First-principles data

formula & space group & system & functional & result \\
\hline
Zr4CuC2N & R-3m & - & r²SCAN & volume 14.2 Å³ per atom \\
HfRh6Al5 & C2/m & neutral antisite Hf on the Al sublattice (site 2 of 3), 36 atoms/cell & v2-sregTM & density of states within about 0.4 eV of the Fermi level 0.435 states/eV per atom \\
HfZr2S6 & P-31m & sheet, 2 layers & rev-vdW-DF2 & cleavage energy 0.33 J/m² \\
V6MnIn & Pm-3 & Zn on the Mn site, site fraction 1/4 & HSE06 & density of states within about 0.4 eV of the Fermi level 0.688 states/eV per atom \\